DFT results

Q: What does r2SCAN+U give for VSiO(PO$_{4}$)$_{2}$ (P4/ncc, tetragonal)?
A: The mean on-site force constant Φ$_{ii}$ of V is 541 N/m, the mean on-site force constant Φ$_{ii}$ of Si is 767 N/m, the mean on-site force constant Φ$_{ii}$ of P is 1050 N/m and the mean on-site force constant Φ$_{ii}$ of O is 400 N/m.

Q: What does DFT (r2SCAN) give for Mn$_{3}$C (Pnma, orthorhombic)?
A: The mean on-site force constant Φ$_{ii}$ of Mn is 171 N/m and the mean on-site force constant Φ$_{ii}$ of C is 144 N/m.

Q: What does DFT (r2SCAN) give for Ti3Sn (Cmcm)?
A: The mean on-site force constant Φ$_{ii}$ of Ti is 112 N/m and the mean on-site force constant Φ$_{ii}$ of Sn is 155 N/m.

Q: What does DFT (r2SCAN) give for Cu$_{2}$ZnSiTe$_{2}$Se$_{2}$ (C2, monoclinic)?
A: The mean on-site force constant Φ$_{ii}$ of Cu is 69 N/m, the mean on-site force constant Φ$_{ii}$ of Zn is 80 N/m, the mean on-site force constant Φ$_{ii}$ of Si is 188 N/m, the mean on-site force constant Φ$_{ii}$ of Te is 139 N/m and the mean on-site force constant Φ$_{ii}$ of Se is 138 N/m.

Q: What does DFT (r2SCAN) give for K$_{2}$HgCl$_{4}$·H$_{2}$O (Pbam, orthorhombic)?
A: The mean on-site force constant Φ$_{ii}$ of K is 30 N/m, the mean on-site force constant Φ$_{ii}$ of Hg is 104 N/m, the mean on-site force constant Φ$_{ii}$ of O is 551 N/m, the mean on-site force constant Φ$_{ii}$ of H is 274 N/m and the mean on-site force constant Φ$_{ii}$ of Cl is 49 N/m.

Q: What does DFT (r2SCAN) give for TlSe-type KInS$_{2}$ (I4/mcm, tetragonal)?
A: The mean on-site force constant Φ$_{ii}$ of K is 29 N/m, the mean on-site force constant Φ$_{ii}$ of In is 162 N/m and the mean on-site force constant Φ$_{ii}$ of S is 105 N/m.

Task: estimate the DFT (r2SCAN) result for TlSCN (Pbcm, orthorhombic).
Answer: mean on-site force constant Φ$_{ii}$ of Tl 21 N/m, mean on-site force constant Φ$_{ii}$ of C 724 N/m, mean on-site force constant Φ$_{ii}$ of N 545 N/m and mean on-site force constant Φ$_{ii}$ of S 211 N/m

Q: What does r2SCAN+rVV10 give for Pd$_{2}$CrO$_{6}$ (P$\bar{1}$, triclinic)?
A: The mean on-site force constant Φ$_{ii}$ of Pd is 597 N/m, the mean on-site force constant Φ$_{ii}$ of Cr is 280 N/m and the mean on-site force constant Φ$_{ii}$ of O is 224 N/m.

Q: What does DFT (r2SCAN) give for MnTa$_{4}$S$_{8}$ (P6$_{3}$/mmc, hexagonal)?
A: The mean on-site force constant Φ$_{ii}$ of Mn is 80 N/m, the mean on-site force constant Φ$_{ii}$ of Ta is 285 N/m and the mean on-site force constant Φ$_{ii}$ of S is 186 N/m.

Task: estimate the DFT (r2SCAN) result for Ag$_{6}$(PF$_{6}$)F$_{6}$ (R$\bar{3}$, rhombohedral).
Answer: mean on-site force constant Φ$_{ii}$ of Ag 85 N/m, mean on-site force constant Φ$_{ii}$ of P 800 N/m and mean on-site force constant Φ$_{ii}$ of F 136 N/m

Q: What does DFT (r2SCAN) give for Y2(SO4)3 (R-3c)?
A: The mean on-site force constant Φ$_{ii}$ of Y is 252 N/m, the mean on-site force constant Φ$_{ii}$ of S is 1279 N/m and the mean on-site force constant Φ$_{ii}$ of O is 375 N/m.

Q: What does r2SCAN+rVV10 give for Bi3InSn2Se8 (C2/m)?
A: The mean on-site force constant Φ$_{ii}$ of Bi is 88 N/m, the mean on-site force constant Φ$_{ii}$ of In is 85 N/m, the mean on-site force constant Φ$_{ii}$ of Sn is 65 N/m and the mean on-site force constant Φ$_{ii}$ of Se is 78 N/m.

Q: What does r2SCAN+U give for MnH2CPO6 (C2/m)?
A: The mean on-site force constant Φ$_{ii}$ of Mn is 133 N/m, the mean on-site force constant Φ$_{ii}$ of H is 219 N/m, the mean on-site force constant Φ$_{ii}$ of C is 893 N/m, the mean on-site force constant Φ$_{ii}$ of P is 1047 N/m and the mean on-site force constant Φ$_{ii}$ of O is 424 N/m.

Q: What does DFT (r2SCAN) give for HfP$_{2}$S$_{6}$ (P4$_{2}$/m, tetragonal)?
A: The mean on-site force constant Φ$_{ii}$ of Hf is 171 N/m, the mean on-site force constant Φ$_{ii}$ of P is 386 N/m and the mean on-site force constant Φ$_{ii}$ of S is 163 N/m.

Q: What does DFT (r2SCAN) give for pseudowollastonite-type BaGeO$_{3}$?
A: The mean on-site force constant Φ$_{ii}$ of Ba is 97 N/m, the mean on-site force constant Φ$_{ii}$ of Ge is 584 N/m and the mean on-site force constant Φ$_{ii}$ of O is 228 N/m.

Q: What does r2SCAN+U give for Sr2CrMoO6 (C2/m)?
A: The mean on-site force constant Φ$_{ii}$ of Sr is 98 N/m, the mean on-site force constant Φ$_{ii}$ of Cr is 349 N/m, the mean on-site force constant Φ$_{ii}$ of Mo is 527 N/m and the mean on-site force constant Φ$_{ii}$ of O is 196 N/m.